First-principles data

[DFT-r2SCAN] a-InGaZnO4 at a low density of 4.75 g/cm³, O atom (bonded to 2 Ga and 1 Zn; 3.44 Å from the defect) at interstitial H (charge -1; as a hydroxyl; nearest metals Ga at 2.6 Å, In at 2.9 Å, In at 3.0 Å, Ga at 3.8 Å and Zn at 3.8 Å) (remark: not checked against measurements; a learned potential made the glass; metals trap two of the electrons, and in HSE06 such forms are almost never as stable as charge +1; without the cell's charged background, about 0.2 eV higher per unit of positive charge; with the core hole its sign may differ): O 1s binding energy shift without final-state effects, relative to the O average in the defect-free film = 0.85 eV, O 1s binding energy shift in the initial-state approximation, relative to the same atom without the defect = -0.39 eV